NbSSe (R3m) by LDA → calculated band-gap energy 0.0 eV
Re6WMo (P-6m2), (1+1) SL by PET-OMAD-S (machine-learned potential) → bulk modulus B 314 GPa